Computed values

Formula & Symmetry & Method & Remark & Formation energy from the elements [eV per atom] & experiment \\
\hline
Ag3AuHg4S4 & P-1 & MACE-MPA-0 (machine-learned potential) & - & -0.10 & - \\
AuAg3In & R3m & DFT-PBEsol & - & 0.01 & - \\
CoMg$_{2}$Br$_{6}$ & P$\bar{3}$1m, no. 162 & rev-vdW-DF2 & - & -1.34 & - \\
Hg$_{6}$Mg$_{4}$Te$_{5}$S$_{3}$Se$_{2}$ & C2, no. 5 & PET-OMAD-S+D3(BJ) (machine-learned potential) & - & -0.47 & - \\
BiSb5Se9 & P31m & PET-MAD-S 1.6+D3(BJ) (machine-learned potential) & - & -0.31 & - \\
Cu$_{2}$Ag & P3$_{1}$12, no. 151 & mBEEF & doubtful: it includes the strain energy of another functional's geometry & 0.10 & - \\
HfRuNiSi2 & I-4m2 & r2SCAN+rVV10 & doubtful: it includes the strain energy of another functional's geometry & -0.76 & - \\
Sc$_{3}$SiSe & P2$_{1}$/m, no. 11 & DFT (LDA) & doubtful: it includes the strain energy of another functional's geometry & -1.03 & - \\
PtRhScMg & P$\bar{4}$2m, no. 111 & PET-OMAD-S (machine-learned potential) & - & -0.92 & - \\
Cu5PdAu6In4 & Fmmm & BLYP & doubtful: it includes the strain energy of another functional's geometry & 0.03 & - \\
Ir2Si & Pnma & r2SCAN+SOC & doubtful: it includes the strain energy of another functional's geometry & -0.46 & - \\
ScAgSe2 & P212121 & hybrid DFT (HSE06) & - & -1.28 & - \\
α-magnesium dichloride & R$\bar{3}$m, no. 166 & PBEsol+D3 & - & -2.01 & formation enthalpy = -641.1 kJ/mol (C19, 298 K) \\
Zn$_{2}$HgS$_{3}$ & Imm2, no. 44 & hybrid DFT (HSE06) & - & -0.69 & - \\
Ti2V2CN3 & R-3m & DFT (LDA) & doubtful: it includes the strain energy of another functional's geometry & -1.53 & - \\
Hg$_{2}$CdMg$_{5}$Se$_{8}$ & Cm, no. 8 & DFT-PBEsol & - & -0.87 & - \\
AlP3 & R-3m & r2SCAN+rVV10 & - & -0.25 & - \\
CaSnTeO6 & P312 & MACE-MPA-0+D3(BJ) (machine-learned potential) & - & -2.05 & - \\
AuO & P2$_{1}$/c, no. 14 & r2SCAN+D3(BJ) & - & -0.10 & - \\
Cr$_{9}$W$_{3}$Mo & R3m, no. 160 & DFT-PBEsol & - & 0.08 & - \\
SiSn & Pmna, no. 53 & SevenNet-l3i5 (machine-learned potential) & - & 0.12 & - \\
VCu4Ru4 & I4/mmm & MACE-MPA-0 (machine-learned potential) & - & 0.18 & - \\
Ba3Sr3SnGeO2 & R-3m & MACE-MPA-0 (machine-learned potential) & - & -1.43 & - \\
Ta2Nb2Mn & I4/mmm & PET-OMat-S (machine-learned potential) & - & -0.08 & - \\